Simulation summary

We ran SOGGA on AgNCO [Cm] (remark: doubtful: it includes the strain energy of another functional's geometry) and found that its energy relative to the Cmcm order is 25.55 meV/atom.
We ran MS-PBEl on V2MoAl [P42/mmc] and found that its density of states within about 0.2 eV of the Fermi level is 1.362 states/eV per atom.